* Ti5N4 [P-1], Cu as a dilute alloying solute: r²SCAN solution energy of Cu 2.81 eV, enthalpy of solution of Cu at saturation 2.84 eV, misfit volume of Cu 0.0 Å3, solution enthalpy difference (at saturation minus from the element) 0.02 eV
* W3Mo [Cmcm], Cu as a dilute alloying solute: r²SCAN solution energy of Cu 1.38 eV, enthalpy of solution of Cu at saturation 1.38 eV, misfit volume of Cu -3.1 Å3, solution enthalpy difference (at saturation minus from the element) 0.00 eV
* Ta3V2BeSi3 [Pnma], dilute Cu solute: r²SCAN solution energy of Cu -0.28 eV, enthalpy of solution of Cu at saturation -0.18 eV, misfit volume of Cu 2.4 Å3, solution enthalpy difference (at saturation minus from the element) 0.10 eV
* Hf2TiWC4 [P2/m], Cu as a dilute alloying solute: r²SCAN solution energy of Cu 2.34 eV, enthalpy of solution of Cu at saturation 2.34 eV, misfit volume of Cu 10.0 Å3, solution enthalpy difference (at saturation minus from the element) 0.00 eV
* HfTaC2 [R-3m], Cu as a dilute alloying solute: r²SCAN solution energy of Cu 2.70 eV, enthalpy of solution of Cu at saturation 2.70 eV, misfit volume of Cu 8.6 Å3, solution enthalpy difference (at saturation minus from the element) 0.00 eV
* V2C [P-3m1], Cu as a dilute alloying solute: r²SCAN solution energy of Cu 2.37 eV, enthalpy of solution of Cu at saturation 2.37 eV, misfit volume of Cu -0.1 Å3, solution enthalpy difference (at saturation minus from the element) 0.00 eV
* Ti2Ta4C5 [C2/m], Cu as a dilute alloying solute: r²SCAN solution energy of Cu 3.56 eV, enthalpy of solution of Cu at saturation 3.56 eV, misfit volume of Cu -0.7 Å3, solution enthalpy difference (at saturation minus from the element) 0.00 eV
* TaW3 [Cmcm], dilute Cu solute: r²SCAN solution energy of Cu 1.74 eV, enthalpy of solution of Cu at saturation 1.74 eV, misfit volume of Cu -2.3 Å3, solution enthalpy difference (at saturation minus from the element) 0.00 eV
* Ti8C3N4 [P4332], Cu as a dilute alloying solute: r²SCAN solution energy of Cu 3.36 eV, enthalpy of solution of Cu at saturation 3.36 eV, misfit volume of Cu 0.0 Å3, solution enthalpy difference (at saturation minus from the element) 0.00 eV
* HfN [P63/mmc], Cu as a dilute alloying solute: r²SCAN solution energy of Cu 1.92 eV, enthalpy of solution of Cu at saturation 1.92 eV, misfit volume of Cu -2.0 Å3, solution enthalpy difference (at saturation minus from the element) 0.00 eV
* W7Re2B4C7 [P3m1], dilute Cu solute: r²SCAN solution energy of Cu 2.77 eV, enthalpy of solution of Cu at saturation 2.77 eV, misfit volume of Cu -0.7 Å3, solution enthalpy difference (at saturation minus from the element) 0.00 eV
* Ti3TaN4 [Pm-3m], Cu as a dilute alloying solute: r²SCAN solution energy of Cu 1.10 eV, enthalpy of solution of Cu at saturation 1.10 eV, misfit volume of Cu -1.2 Å3, solution enthalpy difference (at saturation minus from the element) 0.00 eV
* Ta3N2 [R-3c], Cu as a dilute alloying solute: r²SCAN solution energy of Cu 1.71 eV, enthalpy of solution of Cu at saturation 1.71 eV, misfit volume of Cu -1.1 Å3, solution enthalpy difference (at saturation minus from the element) 0.00 eV
* Co4Ir5 [Immm], dilute Cu solute: r²SCAN solution energy of Cu 0.25 eV, enthalpy of solution of Cu at saturation 0.25 eV, misfit volume of Cu 1.2 Å3, solution enthalpy difference (at saturation minus from the element) 0.00 eV
* Ta6BCN [P312], dilute Cu solute: r²SCAN solution energy of Cu 2.91 eV, enthalpy of solution of Cu at saturation 3.07 eV, misfit volume of Cu -2.5 Å3, solution enthalpy difference (at saturation minus from the element) 0.15 eV
* HfTaC [P3m1], Cu as a dilute alloying solute: r²SCAN solution energy of Cu 2.35 eV, enthalpy of solution of Cu at saturation 2.56 eV, misfit volume of Cu 11.5 Å3, solution enthalpy difference (at saturation minus from the element) 0.21 eV
* HfTa2C2 [R-3m], Cu as a dilute alloying solute: r²SCAN solution energy of Cu 3.15 eV, enthalpy of solution of Cu at saturation 3.23 eV, misfit volume of Cu 9.7 Å3, solution enthalpy difference (at saturation minus from the element) 0.07 eV